DFT results

PBEsol gives Rh3NiZn4 in P4/mmm a DOS within ~0.4 eV of EF of 0.643 states/eV per atom.